Calculated properties

* HfVZn2 (R3m): r2SCAN meta-GGA E_form -0.22 eV/atom